Calculated properties

crystal & theory & migration energy [eV] \\
\hline
S hopping along Si³⁺-O-Si³⁺ at a Si(110)/SiO2 interface, model B (across 25: Si-O-Si 138°) & HSE & 0.24 \\
Si diffusion via O–Si⁴⁺–O at the SiO$_{2}$/Si(001) interface strained by -0.1% (model B, hop around site 1, ∠Si–O–Si = 123° and 150°) & r2SCAN (VASP, on a learned potential's structure) & 0 \\
Ga jump along Si⁰–Si³⁺–O at Si(001)/SiO$_{2}$ with interface roughness (entry 2, d_Si–Si = 2.27 Å, θ_Si–O–Si = 124°, q = +1) & HSE06 (VASP, on relaxed structures, cutoff ev: 520, spin orbit: False, test path: True) & 4.11 \\
P hopping along Si²⁺-NH(for O)-Si⁴⁺ at a rough Si(001)/SiO2 interface (across 6: Si-O-Si 132°) & HSE06 (VASP, on a learned potential's structure, mesh: 2) & 1.54 \\
atom of arsenic moving across linkage 21 (Si²⁺-O-Si⁴⁺, bond angle of 148 degrees) in model A of the interface between Si(001) and SiO$_{2}$ & r2SCAN (VASP, relaxed, force limit: 0.02, mesh: 4, spin orbit: False) & 1.04 \\
Sb migration along the Si⁰–Si²⁺–O path at the Si(110)/SiO$_{2}$ interface (model A, entry 66, Si–Si distance 2.34 Å, Si–O–Si angle 151°) & PET-MAD (a learned potential, repeats: 2x2x1) & 1.03 \\
B hop at the -1.2%-strained Si(110)-SiO$_{2}$ interface (model A, entry 30, path Si1+ → Si1+ → O, Si-Si = 2.36 Å, Si-O-Si = 143 deg) & r2SCAN (VASP, relaxed, mesh: 3) & 1.01 \\
Se jump along the O-Si⁴⁺-O unit at site 21, with Si-O-Si bond angles of 150° and 141°, in model B of the SiO$_{2}$/Si(001) interface & PET-MAD (a learned potential) & 0.45 \\
Si⁰→Si¹⁺→O diffusion step of nitrogen at the (111)-oriented Si/SiO$_{2}$ boundary (interface model B, entry no. 33, Si–Si = 2.39 Å, Si–O–Si = 136°) & HSE & 4.48 \\
fluorine jump across the O–Si(IV)–O unit at site 31 (Si–O–Si angles of 120° and 120°) in model E of amorphous SiO$_{2}$ with total charge -1 & HSE06 (CP2K, on relaxed structures, auxiliary basis: admm-tz2p, force limit: 0.025, mesh: 1, test path: True) & 1.85 \\
Bi hopping along Si⁰-Si³⁺-O at a Si(001)/SiO2 interface, model A (entry 1: Si-Si 2.39 Å, Si-O-Si 118°) at -0.5% strain & HSE06 (VASP, on a learned potential's structure, mesh: 2) & 0.83 \\
oxygen migration along the O–Si⁴⁺–O path in a-SiO$_{2}$ (model D, site 60, Si–O–Si angles 127° and 130°) & HSE & 2.34 \\
H jump around site 31 in a-SiO$_{2}$ model E (path P→Si⁴⁺→O, P on one O site, Si-O-Si = 120°, 120°) & HSE06 (VASP, on a learned potential's structure) & 2.51 \\